| Formula | Case | Method | Remark | S 2p binding energy minus that of sulfur substituting for oxygen in charge state 0 [eV] | Initial-state S 2p binding-energy shift with respect to the S_O defect with charge 0 [eV] | Final-state contribution to the S 2p core-level shift relative to S on the O site in charge state 0 [eV] |
|---|---|---|---|---|---|---|
| baddeleyite-type HfO$_{2}$ | S$_\text{O}$–Sc$_\text{Hf}$ pair, charge +1, on the O site with 3 Hf at 2.04 to 2.14 Å, atom: S with 1 O at 1.70 Å, 1 Sc at 2.46 Å and 5 Hf at 2.50 to 3.34 Å, part of the defect | r²SCAN ΔSCF | such values missed their lab check, which had only other elements | 2.75 | 2.67 | 0.08 |